{"formula": "hexagonal PdCoSi", "sg": "P6_3/mmc", "xc": "SevenNet-l3i5 (machine-learned potential)", "remark": "without LO-TO splitting", "highest Γ-point phonon frequency [cm⁻¹]": 358}
{"formula": "tetragonal Mg4RbSb3", "sg": "P4/mmm", "xc": "r2SCAN+D4", "directional harmonic mean hole mass ⟨1/mh*⟩⁻¹ [m_0]": 0.555}
{"formula": "tetragonal Sn2BiNi4Sb", "sg": "I4/mmm", "xc": "PBEsol", "formation energy per atom [eV atom⁻¹]": 0.1}
{"formula": "monoclinic Cd3S2Te", "sg": "Cm", "case": "+4.5% equibiaxial strain in (001)", "xc": "evGW@r2SCAN", "calculated Eg [eV]": 1.5}
{"formula": "orthorhombic SnSc4Se3", "sg": "Cmmm", "xc": "HISS", "compression modulus [GPa]": 82}
{"formula": "trigonal IrNa2F6", "sg": "P-31m", "case": "at 5 gigapascals", "xc": "PET-OMat-S (machine-learned potential)", "mean atomic volume [A^3/atom]": 13}
{"formula": "orthorhombic GaAs", "sg": "Cmcm", "xc": "PBEsol", "N(E) within ~0.4 eV of EF [states/eV per atom]": 0.335}
{"formula": "tetragonal Mo2V", "sg": "I4/mmm", "xc": "LDA", "mean atomic volume [A^3/atom]": 14}